DFT results

orthorhombic MgCdSSe [Pmc2_1] by HSE06 => average volume per atom 25.8 A^3/atom
Sr4AsP3F4 [Cm] by PET-MAD-S 1.6 (machine-learned potential) => average volume per atom 19.8 A^3/atom
hexagonal MgLa3AlS7 [P6_3] by r2SCAN => a 10.25 Å, lattice constant c 6.115 Å
tetragonal Al2SiTe [I-42d] by TASK (remark: doubtful) => average electron effective mass 0.33 m_e
rhombohedral GeRhTe3 [R-3], sheet, 1-layer by HSE06+D3 => E_vac − E_VBM 5.16 eV
Sc3Rh4Ga [R-3m], neutral Ga vacancy, 32-atom cell by r2SCAN => mean density of states in a window of roughly ±0.4 eV centred on E_F 0.304 states/eV per atom
monoclinic MgCd4S3Se2 [Cm], Li dopant on a Cd site (next to 4 Se), substitution level 1/12 by OFR2 (remark: doubtful: it includes the strain energy of another functional's geometry) => substitutional energy 0.05 eV
tetragonal ordered In0.8Al0.2As(100) slab [I-4], 9.5-Å-thick slab by N12-SX => EA 3.34 eV
tetragonal Rh2ZnIn5 [P4_2/m], neutral Zn-on-In antisite (2-fold site), 32-atom supercell by r2SCAN => average outward relaxation of the first-neighbor shell around the defect -0.058 Å, maximum displacement of a host atom from its unrelaxed position 0.120 Å
trigonal In3As2Sb [P-3m1], neutral Sb self-interstitial, supercell size: 24 atoms, reference: pure elements by PET-OMat-S (machine-learned potential) (remark: doubtful) => energy of formation 1.28 eV
trigonal CdZn5SSe5 [P3m1], Ga dopant on a Zn site (site 1 of 5), substitution level 1/15 by r²SCAN+rVV10 => substitutional energy 1.56 eV
monoclinic Sn2HfF8 [C2/m], sheet, 1-layer by rVV10 => theoretical lowest direct bandgap 4.960 eV
tetragonal Hf2TiCrN4(100) slab [I-4m2], 8.8-Å-thick slab by HSE06 (remark: doubtful: it includes the strain energy of another functional's geometry) => specific surface energy 1.07 J m-2
orthorhombic Ti5TaCo6 [Cmmm] by r2SCAN => a 4.241 Å, length of lattice vector b 12.72 Å, lattice constant c 6.018 Å, theoretical density 7.917 g/cm³, average distance from each atom to its closest neighbor 2.587 Å, smallest interatomic separation 2.582 Å
monoclinic SrSnSe2 [Cm] by HSE06 => theoretical band gap E_g 0.76 eV
FePt2Ni, (100) film, thickness of about 9 Å, with substitution of the outermost Fe by Ru by PBEsol => work function φ 5.32 eV
In2Ga5Sb7 [P1], Si substituting for In, 1 in 4 by HSE06 => theoretical E_LUMO − E_HOMO 0.000 eV
tetragonal LaRhPdP2(100) slab [P4/nmm], 8.4-Å-thick slab by r2SCAN => mean density of states in a window of roughly ±0.2 eV centred on E_F 0.562 states/eV per atom
Sr3Sc4O9 [R3], Ca substituting for Sc (site 2 of 4), 1 in 8 by r2SCAN => cell spin magnetic moment 1 μ_B, largest atomic spin magnetic moment 0.262 μ_B
rhombohedral UCaO4, neutral interstitial F atom, 24-atom supercell by M06-SX => theoretical maximum gap around the Fermi energy 3.060 eV, theoretical E_LUMO − E_HOMO 0.945 eV, cell spin magnetic moment 1 μ_B, largest atomic spin magnetic moment 0.565 μ_B
tetragonal WPd2Ag(110) slab [P4/mmm], 3.9-Å-thick slab by HSE06 => theoretical band gap E_g 0.00 eV
Cs2AgVS4 [Fddd], (010) surface, 7.0 Å film by PET-OMAD-S+D3(BJ) (machine-learned potential) => specific surface energy 0.40 J m-2
monoclinic La2C2O(010) slab [C2/c], 6.4-Å-thick slab by HSE12s => theoretical band gap E_g 0.00 eV
La2Rh4AlGe3 [P-4m2], neutral Rh vacancy (site 1 of 3), 30-atom cell by r2SCAN => average outward relaxation of the first-neighbor shell around the defect -0.100 Å, maximum displacement of a host atom from its unrelaxed position 0.202 Å